Computed values

SiO2 on Si0.5Ge0.5(001) pseudomorphic to Si, Si dangling bond (backed by two Si and one Ge, a centre of the Pb family) with added F near the interface, z = 0.9 Å into Si0.5Ge0.5, with z = 0 at interface 1 by HSE06 (remark: one site in one model; shallow levels aren't counted; a lower structure may be missing) -> stable charge state q for E_F anywhere in the Si0.5Ge0.5 band gap 0.00 e
interstitial O near the interface of HfO2/SiO2 on Si0.5Ge0.5(001) strained to Si, 6.7 Å into the Si0.5Ge0.5 from interface 1, the upper (001) face of Si0.5Ge0.5 against SiO2, bonded to 2 Si at charge 0 by r2SCAN (remark: one site in one model; shallow levels aren't counted) -> stable charge state q for E_F anywhere in the Si0.5Ge0.5 band gap 0.00 e